Simulation summary

r²SCAN with semicore states run on a-Ga-Zn-O (cation ratio Ga:Zn = 1:1), O atom (bonded to 2 Ga and 1 Zn at 1.87 to 2.02 Å), defect-free quenched configuration #6 (remark: such values missed their lab check; a learned potential made the glass) finished: NQCC C_Q for ¹⁷O = 5.59 MHz
HSE06//r²SCAN+rVV10 run on initially bare α-Al2O3(0001), after replacing 2.9 O per nm² by S, surface area of 1.37 nm² per cell (remark: a rebuilt layer, which a real surface needn't reach) finished: ΔV_vac relative to the unmodified surface, referenced to the bulk-like potential in the slab interior = 2.38 eV